triclinic CaBr₂Cl₂ (space group P1̄, No. 2) by PET-MAD-S 1.6 (machine-learned potential) → transverse speed of sound in a polycrystal 1.479 km/s, elastic Debye temperature 159.3 K